DFT results

Calculations on Hf2ZrSe3Te3 (Cm) with optB88-vdW yield a formation enthalpy of -1.2 eV atom⁻¹.